Calculations on tetragonal ordered Mg₀.₄Cd₀.₆Te₀.₂S₀.₈ [I4̄m2] with DFT (r2SCAN) yield a lattice thermal conductivity along the a axis at 300 K from the Boltzmann transport equation with r2SCAN of 5.49 W/m-K, a κ_lat,b (300 K, BTE, r2SCAN) of 5.49 W/m-K, a c-axis κ_lat at 300 K from first-principles Boltzmann transport (r²SCAN) of 2.15 W/m-K, a Λ at κ_cum/κL = 0.5 (r2SCAN phonon BTE, 300 K) of 38.0 nm, an isotropic average of the lattice thermal conductivity tensor at 300 K without isotopic disorder (phonon Boltzmann equation, r2SCAN meta-GGA) of 4.49 W/m-K and a four-phonon scattering rate of heat-carrying phonons normalized to their total rate at 300 K (Boltzmann equation, r2SCAN functional) of 19.0 %.